- Cu1 Hf4 Ni1 (P4/mmm): r²SCAN number of electrons in occupied 5d states per Hf atom 3.1, E_F-referenced center of mass of the occupied Hf 5d partial DOS -1.85 eV, number of electrons in occupied 3d states per Ni atom 8.8, E_F-referenced center of mass of the occupied Ni 3d partial DOS -2.29 eV, number of electrons in occupied 3d states per Cu atom 9.6, E_F-referenced center of mass of the occupied Cu 3d partial DOS -3.43 eV
- Al2 Ir2 Y1 (P4/nmm): r²SCAN ħω_p 4.12 eV, √⟨v_F²⟩ 5.36 ×10⁵ m/s, product of resistivity and mean free path 16.0 ×10⁻¹⁶ Ω m², minimum unscreened plasma frequency 3.67 eV, largest principal value of ω_p 4.33 eV, product of resistivity and electron mean free path along the most favourable axis 14.0 ×10⁻¹⁶ Ω m²